DFT results

compound, space group, theory, superconducting critical temperature Tc from the isotropic Eliashberg equations [K]
RhNa₆H₈, Fm3̄m, isotropic Eliashberg theory in r2SCAN, 0.0